Simulation summary

FeRh5Pt2 in I4/mmm / DFT-r2SCAN / mean Bader basin volume V_Bader of Fe: 9.8 Å3 / mean Bader basin volume V_Bader of Rh: 14.2 Å3 / mean Bader basin volume V_Bader of Pt: 15.6 Å3
NiInTiS₃ in P2₁/m / DFT-r2SCAN / mean Bader basin volume V_Bader of Ni: 11.2 Å3 / mean Bader basin volume V_Bader of In: 25.3 Å3 / mean Bader basin volume V_Bader of Ti: 9.1 Å3 / mean Bader basin volume V_Bader of S: 23.8 Å3
C₃H₉Cl₄SSb in C2/c / r2SCAN+rVV10 / mean Bader basin volume V_Bader of Sb: 20.3 Å3 / mean Bader basin volume V_Bader of C: 11.4 Å3 / mean Bader basin volume V_Bader of H: 5.9 Å3 / mean Bader basin volume V_Bader of S: 16.9 Å3 / mean Bader basin volume V_Bader of Cl: 32.2 Å3
Hf₂Fe₃Sn in P6₃/mmc / DFT-r2SCAN / mean Bader basin volume V_Bader of Hf: 15.2 Å3 / mean Bader basin volume V_Bader of Fe: 15.1 Å3 / mean Bader basin volume V_Bader of Sn: 20.8 Å3